Simulation summary

HfZrO4 (Pc), Sr on Hf's site next to a vacancy of O, an ordered alloy, in its lowest form at each charge
functional: DD-r2SCAN
remark: the supercell may bias an open shell's anisotropy; not checked against measurements
lowest eigenvalue of the elastic dipole tensor in charge state -1, with the Fermi level at the VBM (positive for lattice expansion): 10.4 eV
P2 (principal elastic dipole components ordered P1 ≤ P2 ≤ P3, positive = expansive), q = -1, EF = E_VBM: 14.3 eV
maximum principal elastic dipole, charge -1, EF − E_VBM = 0 (positive for expansion): 16.8 eV

cubic InP (#216), P_In–Sn_In center, in its lowest form at each charge
functional: DD-r2SCAN
lowest eigenvalue of the elastic dipole tensor in charge state +1, with the Fermi level at the VBM (positive for lattice expansion): -7.7 eV
P2 (principal elastic dipole components ordered P1 ≤ P2 ≤ P3, positive = expansive), q = +1, EF = E_VBM: -7.5 eV
maximum principal elastic dipole, charge +1, EF − E_VBM = 0 (positive for expansion): 2.4 eV

rhombohedral LaAlO3 (R-3c), N on O's site next to a vacancy of O, in its lowest form at each charge
functional: HSE06
remark: rough, as the host's stress is far from linear; not checked against measurements
lowest eigenvalue of the elastic dipole tensor in charge state +1, with the Fermi level at the VBM (positive for lattice expansion): -3.1 eV
P2 (principal elastic dipole components ordered P1 ≤ P2 ≤ P3, positive = expansive), q = +1, EF = E_VBM: 3.6 eV
maximum principal elastic dipole, charge +1, EF − E_VBM = 0 (positive for expansion): 5.0 eV

quartz (SiO₂) (#154), Mg_Si–Cuᵢ center, in its lowest form at each charge
functional: DD-r2SCAN
remark: not checked against measurements
lowest eigenvalue of the elastic dipole tensor in charge state -1, with the Fermi level at the VBM (positive for lattice expansion): 3.2 eV
P2 (principal elastic dipole components ordered P1 ≤ P2 ≤ P3, positive = expansive), q = -1, EF = E_VBM: 3.8 eV
maximum principal elastic dipole, charge -1, EF − E_VBM = 0 (positive for expansion): 12.5 eV